Calculated properties

TiMo7 (P4/mmm, tetragonal) | r²SCAN | 450 nm reflectance 57 % | 550 nm reflectance 59 % | 633 nm reflectance 63 % | 650 nm reflectance 63 %
La6Ge2SbSe3 (C2/m, monoclinic) | r2SCAN+rVV10 | 450 nm reflectance 34 % | 550 nm reflectance 31 % | 633 nm reflectance 31 % | 650 nm reflectance 31 %
Y2Ru2Sn (C2/c, monoclinic) | r²SCAN | 450 nm reflectance 54 % | 550 nm reflectance 54 % | 633 nm reflectance 57 % | 650 nm reflectance 57 %
MgRhSn2 (Cmcm) | r²SCAN | 450 nm reflectance 50 % | 550 nm reflectance 53 % | 633 nm reflectance 55 % | 650 nm reflectance 55 %